DFT results

1. SrZnSnSe$_4$ (strontium zinc tin selenide) (I222, orthorhombic): an optimally tuned hybrid (PBE-based, with a spin-orbit correction) calculated difference between the minimum direct gap and the fundamental gap with the optimally tuned hybrid functional 0.27 eV
2. Rb$_2$Pb$_2$O$_3$ (rubidium lead oxide) (I2$_1$3, cubic): r2SCAN+rVV10 ΔE$_f$ -1.43 eV per atom
3. MAX-phase Nb$_2$GeC: phonons alone in PBEsol, at 300 K electron MFP at 300 K 7.4 nm
4. CsScW$_2$O$_8$ (cesium scandium tungsten oxide) (P-3m1, trigonal): DD-r2SCANH with spin-orbit coupling calculated E$_{gap}$ 7.78 eV